Calculated properties

With PBEsol ΔSCF on HSE06 geometries, we obtain for the mean line of the regular In atoms inside the In0.5Ga0.5As in a stack of pseudomorphic In$_{0.5}$Al$_{0.5}$As/In$_{0.5}$Ga$_{0.5}$As(001) (remark: one small model of the interface; the alloy is an ordered stand-in) a difference of the In 3d binding energy from that of gaseous InCl3 (the solid's counted from the valence band maximum of In0.5Ga0.5As, and the gas's from the vacuum level) of -9.03 eV. Calculations on gaseous PtI2 (10 Pa in 100 Pa of N2) with unimolecular rate theory on ωB97M(2)//PBE0-D3(BJ) (remark: the same calculation in ωB97M-V missed its lab check on main-group rates; spin-orbit coupling is treated only roughly; the program warned about an electronic state) yield a log10 of an upper bound on the total one-step unimolecular decomposition rate in s⁻¹ (100 °C) of -21.7, a log10 of an upper bound on the total one-step unimolecular decomposition rate in s⁻¹ (200 °C) of -15.0, a log10 of an upper bound on the total one-step unimolecular decomposition rate in s⁻¹ (300 °C) of -10.7, a log10 of an upper bound on the total one-step unimolecular decomposition rate in s⁻¹ (400 °C) of -7.7 and a temperature at which an upper bound on the total one-step unimolecular decomposition rate reaches 0.01 s⁻¹ of 745 °C. Calculations on a S dopant on a P site in zincblende boron phosphide (charge +1, no free-carrier scattering, 1e20 defects/cm³) with r2SCAN + T-matrix and Boltzmann transport (remark: this method missed its lab check on dopants that give free carriers) yield a reduction of the lattice thermal conductivity at 300 K of 5.0 % and an added thermal resistivity at 300 K of 0.11 m K/kW. With rev-vdW-DF2//r2SCAN+rVV10, we obtain for H2 adsorbed on methyl-terminated amorphous SiO$_2$ (model SiOCH, 2.8 Si-CH$_3$ nm⁻² and 1.4 OH nm⁻²) with MoCl$_5$ chemisorbed via O-H* + MoCl$_5$ → O-MoCl$_4$* + HCl (1.45 nm² cell) (remark: not checked against measurements; one patch of a glass that a learned potential made; the reference surface relaxed to a lower form; the slab may have a lower form) a molecular adsorption energy (negative if bound) of -0.03 eV. Calculations on the dissociation of adsorbed NH$_3$ into adsorbed NH$_2$ and H on O-precovered Ru(10$\bar{1}$5) (8.9 O atoms per nm²) (1.35 nm² cell) with RPBE//rev-vdW-DF2 (remark: the barrier may be too high, as the path starts above the reactants' lowest state; the layer rearranges into a higher form than its reference, and a lower one may exist; the search may have missed a lower arrangement of the layer; any barrier to entering the layer is left out) yield an energy of the transition state relative to the gas-phase reactant of 0.56 eV. With r2SCAN-D4//rev-vdW-DF2, we obtain for solid Ni(C8H17N4)2 (C8H17N4 has SMILES CN(C)N=CC=N[N-]C(C)(C)C) (molecular crystal, space group P-1, 2 formula units per primitive cell) (remark: the same calculation in rev-vdW-DF2 missed its lab check on differences between like compounds) a static sublimation energy (no vibrations) of 124.7 kJ/mol, a sublimation enthalpy at 298 K (estimated as the static energy minus 2RT) of 119.7 kJ/mol and a D4 dispersion part of the static sublimation energy of 83.4 kJ/mol. With rev-vdW-DF2 on r2SCAN+rVV10 geometries, we obtain for the reaction Si-O + HF → Si-F + H-O of one molecule with one Si-O bond in Si$_2$N$_2$O glass (at one 1.62 Å bond picked for a low transition state, with the attacked Si bonded to 2 O and 2 N, and the leaving O to 2 Si at an angle of 94° to the bond) (remark: the same calculation in r2SCAN+rVV10 missed its lab check on reaction energies; a learned potential made the glass; other bonds change too; the molecule splits at another bond first; the attacked bond doesn't fully break) a reaction energy (from the free gas and the empty glass, negative if favourable) of -0.74 eV. Calculations on a Mn dopant on a Si site in β-silicon nitride (P6$_3$/m) (net spin 3 μB at charge 0 and 4 μB at charge -1) with HISS yield a mass-weighted displacement ΔQ between the charge states (0/-1) of 1.18 amu^½ Å and a largest displacement of an atom between the charge states (0/-1) of 0.12 Å.